NbVO₅ [Cm], under biaxial strain of -3.6% in the (001) plane, other dimensions fixed by mBJ -> average electron effective mass 2.07 m_0
Zr₃Ti₂O₁₀ [C2/m] by DFT (LDA) (remark: doubtful) -> average electron effective mass 2.27 m_0
SrAl₂HfO₆ [I4̄2m], in the BaAl₂HfO₆ lattice by DFT (r2SCAN) -> average electron effective mass 1.24 m_0
SrC₂N₂Se₂ [C2/c] by PBE+D3(BJ) (remark: doubtful) -> average electron effective mass 1.71 m_0
Mg₂CdHg₂Te₅ [I4̄m2], biaxial ε∥ = +1.5%, (110) plane by DFT (LDA) -> average electron effective mass 0.05 m_0
ScGa₃N₄ [Pm] by mBJ -> average electron effective mass 0.29 m_0
InGa₃O₆ [Cm] by DFT (PBEsol) -> average electron effective mass 0.17 m_0
SnZnSi₂O₆ [C2/c], biaxial ε∥ = +0.75%, (100) plane by DFT (r2SCAN) -> average electron effective mass 1.15 m_0
Pb₂CdAs₂ [Cmc2₁] by DFT (PBE) (remark: doubtful) -> average electron effective mass 0.34 m_0
gallium(II) selenide, two-dimensional crystal by DFT (PBEsol) -> average electron effective mass 0.15 m_0
Ni₂Ti₂N₃F₃ [R3], biaxial ε∥ = +1%, (0001) plane by DFT (PBE) (remark: doubtful: the gap is so narrow that the bands may be inverted) -> average electron effective mass 1.68 m_0
yttria [P2₁/m], under biaxial strain of +1.5% in the (010) plane, other dimensions fixed by DFT (PBE) -> average electron effective mass 1.04 m_0
WMo3S8 [Pmm2] by GFN1-xTB (tight binding) (remark: doubtful: it relaxed to a cell whose proportions differ from the given one's by over 8%) -> average electron effective mass 0.83 m_0
Al₂SeS [P6̄m2] by DFT (LDA) -> average electron effective mass 0.48 m_0
LiC [Immm], biaxial ε∥ = -2.25%, (100) plane by DFT (PBEsol) -> average electron effective mass 0.56 m_0
Ba₂ZrTiO₆ [Pmm2], biaxial ε∥ = -3%, (001) plane by PW91 -> average electron effective mass 0.72 m_0
Al4TeSe2S [P3m1] by PBE+D3(BJ) -> average electron effective mass 0.68 m_0
Mo4S4Se3Te [Pm] by r2SCAN+rVV10 (remark: doubtful) -> average electron effective mass 0.60 m_0
cubic lithium bismuthide by DFT (r2SCAN) -> average electron effective mass 0.34 m_0
CsPbBr₂I [Imma], ordered C2/m structure by PBE+D3(BJ) -> average electron effective mass 0.23 m_0
HfGeSi2O8 [I-4m2] by LAK -> average electron effective mass 0.42 m_0
CsCNS [Pnma], biaxial ε∥ = -0.5%, (001) plane by DFT (PBEsol) -> average electron effective mass 0.90 m_0
LuGe₂TaO₆ [Fm3̄m] by DFT (LDA) -> average electron effective mass 0.28 m_0
Ga₄Al₃As₇ [R3m] by DFT (PBEsol) -> average electron effective mass 0.05 m_0